{"formula": "MgAuZn2Se4", "sg": "No. 121", "case": "+2.4% equibiaxial strain in (001), other strain components zero", "xc": "r²SCAN+SOC", "electronic density of states near the Fermi level (within about 0.2 eV) [states/eV per atom]": 0.677, "strain energy Es [meV per atom]": 9.846, "mean biaxial stress (tension positive) [GPa]": 2.573}
{"formula": "Pd2AgZn", "sg": "No. 225", "xc": "GAM", "electronic density of states near the Fermi level (within about 0.2 eV) [states/eV per atom]": 0.203, "⟨vF⟩ [10⁵ m/s]": 9.136}